Computed values

Formula	Case	Theory	Remark	Result
three-coordinated Ge defect (2 × Ge, 1 × O neighbors) near the interface of Ge(001) with HfO2	0.4 Å into the Ge from interface 2, the lower (001) face of Ge against HfO2, total charge 0, reaction: Ge-H + H2O → Ge-OH + H2	r2SCAN+rVV10	one path at one site in one model; an end point may not be fully relaxed; may include a change elsewhere in the stack; the climb out of an intermediate well exceeds this barrier; more than one step, with one saddle converged; not checked against measurements	activation energy for the reverse reaction, E_a,r 0.37 eV
normal Al-O bond in the near-interface region of Al2O3 on As-terminated In0.5Ga0.5As(001)	1.0 Å into the amorphous Al2O3 from interface 1, the upper As-terminated (001) face of In0.5Ga0.5As against Al2O3, total charge 0, reaction: Al-O + NH3 → Al-NH2 + H-O	r2SCAN+rVV10	one path at one site in one model; the bonds that change differ from those named; an end point may not be fully relaxed; the products have a lower arrangement; not checked against measurements	activation energy for the reverse reaction, E_a,r 0.43 eV; energy change of the reaction (products minus reactants) 2.39 eV
Si dangling bond back-bonded to three O atoms near the interface of SiO2 on Si0.75Ge0.25(001) strained to Si	3.6 Å into the amorphous SiO2 from interface 2, total charge 0, reaction: Si• + H2O → Si-OH + H	HISS	one path at one site in one model; the bonds that change differ from those named; the released atom ends up bonded, not free; not checked against measurements	activation energy for the reverse reaction, E_a,r 2.18 eV
a Ga dangling bond (backed by three N) near the interface of SiO2 on the polar faces of Al0.25Ga0.75N	0.6 Å into the Al0.25Ga0.75N from interface 1, the metal face, (0001), of Al0.25Ga0.75N against SiO2, total charge 0, reaction: among the atoms of Ga• + H2O, a step that breaks Ga-O and O-H and forms Al-O, Ga-H, Ga-O and Ga-O	r2SCAN	one path at one site in one model; a more direct path may be much lower; may include a change elsewhere in the stack; the products have a lower arrangement; not checked against measurements	activation energy for the reverse reaction, E_a,r 0.04 eV
Si0.5Ge0.5(100) 2×1 with a single F bonded to each dimer atom	etch step (*Ge)GeF3 + *Ge-F → *Ge + *Ge + GeF4(g) (GeF4 leaving, with a neighbour's F; once the site has reacted with 2 F2), surface area of 1.22 nm² per cell	HSE06-D3(BJ)//r2SCAN+rVV10 with a ωB97M-V cluster correction	r2SCAN+rVV10 missed its lab check on barriers; a higher saddle may lie on the way; one random arrangement of the alloy; the saddle covers only a later part of the step; the saddle covers only part of the step	reverse barrier height referenced to the adsorbed products 0.45 eV
α-cristobalite SiO2(101) with 4.9 single silanols per nm²	etch step (*O)SiF2(CH3) + HF(g) + NH3(g) → *OH + NH3(g) + SiF3(CH3)(g) (HF breaking the last Si-O back bond, with NH3 as the proton's relay), 1.63 nm² cell	HSE06-D3(BJ)//r2SCAN+rVV10 with a CCSD(T) cluster correction	r2SCAN+rVV10 missed its lab check on barriers; a barrierless path may exist; a higher saddle may lie on the way; the saddle covers only a later part of the step; the saddle covers only part of the step	reverse activation barrier with respect to the adsorbed final state 0.24 eV
(111) face of silicon with all top-layer atoms singly terminated by OH	etch step (*Si)3Si(OH) + H2O(g) + H2O(g) → (*Si)2Si(OH)2 + *SiH + H2O(g) (H2O breaking the Si-Si back bond, with a second H2O as the proton's relay), simulation cell of 1.15 nm²	r2SCAN+rVV10	this method missed its lab check on barriers; a barrierless path may exist; a higher saddle may lie on the way; the saddle covers only a later part of the step; the saddle covers only part of the step	reverse activation barrier with respect to the adsorbed final state 1.83 eV
(10-10) surface of β-Si3N4 terminated by NH2 (4.5 nm⁻²) and NH (4.5 nm⁻²)	etch step (*N)2SiF2 + HCl(g) → (*N)SiClF2 + *NH (HCl breaking the Si-N back bond; once the site has reacted with 1 HF), simulation cell of 1.32 nm²	rev-vdW-DF2//r2SCAN+rVV10	r2SCAN+rVV10 missed its lab check on barriers; a higher saddle may lie on the way; the saddle covers only a later part of the step; the saddle covers only part of the step	ΔE‡_rev 1.37 eV
Ge(100)-(2×1), with one F on each dimer atom	etch step (*Ge)GeF3 + HF(g) → *GeH + GeF4(g) (HF breaking the last Ge-Ge back bond; once the site has reacted with 2 F2), 1.28 nm² cell	r2SCAN+rVV10	this method missed its lab check on barriers; may include the relief of strain in an etched pit; other bonds change too	reverse activation barrier with respect to the adsorbed final state 1.43 eV
a Si dangling bond (backed by two Si and one O) near the interface of HfSiO4 on Si(001)	0.7 Å into the Si from interface 1, the upper (001) face of Si against HfSiO4, total charge -1, reaction: Si-H + H in a bond of the channel → bare Si + H2	HSE06	one path at one site in one model; the bonds that change differ from those named; this method missed its lab check	activation energy for the reverse reaction, E_a,r 0.20 eV
clean Cu2O(111) surface	etch step *Cu + *OH + HBr(g) → *Cu-Br + H2O(g) (HBr turning OH into H2O; once the site has reacted with 1 HBr), simulation cell of 1.24 nm²	HSE06-D3(BJ)//r2SCAN+rVV10	not checked against measurements; a barrierless path may exist; a higher saddle may lie on the way; the saddle covers only a later part of the step; the saddle covers only part of the step; the surface is metastable, as it has a lower form	reverse activation barrier with respect to the adsorbed final state 1.19 eV
OH-terminated anatase TiO2(001) with 4.7 terminal OH groups per nm²	reaction O-H* + O-Ti(NMe2)3* → (O)2Ti(NMe2)2* + HNMe2 (later ligand exchange; following O-H* + Ti(NMe2)4 → O-Ti(NMe2)3* + HNMe2; the grafted Ti is bonded to one O of the surface), A = 1.28 nm² per surface cell	RPBE//r2SCAN+rVV10	r2SCAN+rVV10 missed its lab check on barriers; may be largely strain; the forward barrier counts from a state in which a bond has already changed; the starting surface has a lower form	reverse barrier (largest rise from a minimum to a saddle) 0.13 eV